Within r²SCAN+rVV10, dehydroxylated pyrophyllite (Al2Si4O11) is found to have a total magnetic moment per atom of 0.00 μB/atom. rock-salt RbF was studied in r²SCAN+U+rVV10, where its D_calc equals 3.98 g cm⁻³. Measurements on RbF (Fm-3m) find a density of 3.74 g/cm³ (rock-salt). Within DFT-r2SCAN, hexagonal LuCo5 (P6/mmm) is found to have an average volume per atom of 13.4 Å³ per atom. Si3H3OBr7·2H2O (P1) was studied in DFT-HSE06, where its computed band gap equals 5.42 eV. Within r²SCAN+rVV10, Cs2KMnF6 (I4/mmm) is found to have a CBM spin splitting of 1.52 eV. Within DFT-r2SCAN, tetragonal Cu7SnBi (P4/nmm) is found to have a total magnetic moment per atom of 0.00 μB/atom. LuCo3Be2 (P6/mmm) was studied in DFT-PBE, where its average volume per atom equals 12.0 Å³ per atom. stephanite (Ag5SbS4) was studied in DFT-PBE, where its formation energy equals -0.11 eV atom⁻¹. Within DFT-r2SCAN, orthorhombic CuFeSeS (Cmm2) is found to have an average volume per atom of 20.2 Å³ per atom. Within a learned potential, on a structure that the potential relaxed and DFT didn't, Ni3Pd7CuSn (P4mm) is found to have a V_MLIP (MLIP-relaxed geometry, not DFT-relaxed) of 13.79 Å³ per atom, a MLFF formation energy E_form of the MLFF-optimised structure without DFT re-optimisation of -0.208 eV atom⁻¹ and a MLIP energy above competing phases (MLIP-relaxed structure, no DFT relaxation) of 31 meV per atom. Within r²SCAN+rVV10, YIrI (P-3m1) is found to have a D_calc of 7.73 g cm⁻³, an atomization energy per atom of 5.66 eV atom⁻¹ and a D(EF) of 0.355 per eV per atom. Within DFT-r2SCAN, Fe4NiAl8 (I4mm) is found to have a formation energy of -0.28 eV atom⁻¹. Within r²SCAN+U, rhombohedral La2MgMnO6 (R-3) is found to have a D_calc of 6.45 g cm⁻³ and an energy above the convex hull of competing phases of -79 meV per atom. Within r²SCAN+U, monoclinic LiFeTiO4 (Cm) is found to have a D_calc of 3.95 g cm⁻³ and an energy above the convex hull of competing phases of 96 meV per atom. Within r²SCAN+U, K3CoO2(O2) (Pmma) is found to have an average volume per atom of 19.4 Å³ per atom. orthorhombic C12N8S2 (Pnnm) was studied in r²SCAN+D4, where its average volume per atom equals 14.2 Å³ per atom. cubic RaOs2O6 (Fd-3m) was studied in DFT-HSE06, where its D_calc equals 9.10 g cm⁻³. tetragonal Zr2Zn (I4/mmm) was studied in DFT-PBE, where its total magnetic moment per atom equals 0.00 μB/atom. monoclinic NaMnF4 (P2_1/c) was studied in DFT-HSE06, where its computed band gap equals 3.94 eV. LiGd5Tl2N2 (P4/mmm) was studied in DFT-r2SCAN, where its formation energy equals -0.97 eV atom⁻¹. CeZnF6 (Fm-3m) was studied in r²SCAN+U, where its D_calc equals 3.64 g cm⁻³. Within r²SCAN+D4, orthorhombic SeIBr (Pna2_1) is found to have a formation energy of -0.01 eV atom⁻¹. La2Bi (I4/mmm) was studied in DFT-r2SCAN, where its total magnetic moment per atom equals 0.34 μB/atom. Within r²SCAN+U, cubic BaSrMn2O6 (Fm-3m) is found to have a computed band gap of 0.75 eV. LiAg2FeF6 (Fm-3m) was studied in r²SCAN+U, where its formation energy equals -2.17 eV atom⁻¹. Within an optimally tuned hybrid with spin-orbit coupling, cubic BaPo (F-43m) is found to have a computed band gap of 3.02 eV. Within r²SCAN+D3, trigonal Se (P-3m1) is found to have a formation energy of 0.20 eV atom⁻¹. Measurements on Se (amorphous) find a formation enthalpy of 5 kJ/mol (relative to trigonal Se). rhombohedral Ta2Os2Ga (R-3m) was studied in DFT-r2SCAN, where its average volume per atom equals 15.6 Å³ per atom. monoclinic LiNiB (P2_1/c) was studied in DFT-r2SCAN, where its average volume per atom equals 10.5 Å³ per atom. Within r²SCAN+U, orthorhombic NiPtO2(OH)2 (Fdd2) is found to have a computed band gap of 1.79 eV. orthorhombic CeIrSi (Pnma) was studied in DFT-r2SCAN, where its D_calc equals 10.56 g cm⁻³, its energy above the convex hull of competing phases equals 48 meV per atom, its atomization energy per atom equals 6.25 eV atom⁻¹ and its D(EF) equals 1.25 per eV per atom. NaZr2VF11 (C2/m) was studied in r²SCAN+U, where its D_calc equals 3.55 g cm⁻³ and its energy above the convex hull of competing phases equals -6 meV per atom.